Computed values

bare Ru(0001), surface Ru atom (bonded to H and 9 Ru, and to C of the adsorbate; 0.1 Å above the adsorbate-free surface's top heavy atom; one of 4 alike) beside reacted HfCp2Me2 (split into C11H13Hf (on Ru) and CH3 (on Ru)), coverage 0.99 per nm² | r2SCAN+rVV10 (remark: other products may be lower) | bond distance R(Ru–H): 1.98 Å | Ru-Ru bond length (min): 2.63 Å | longest Ru–Ru bond length: 2.74 Å | surface–adsorbate Ru–C bond length: 2.45 Å
clean RuAl(110), surface Ru atom (bonded to H, 6 Al and 4 Ru; level with the adsorbate-free surface's top heavy atom; one of 2 alike) beside reacted PH3 (split into HP (on Ru) and 2 × H (on Ru)), adsorbate coverage of 1.00 per nm² | r2SCAN+rVV10 (remark: other products may be lower) | bond distance R(Ru–H): 1.85 Å | smallest bonded Ru–Al distance: 2.56 Å | d_max(Ru–Al): 2.61 Å | Ru-Ru bond length (min): 2.94 Å | longest Ru–Ru bond length: 3.01 Å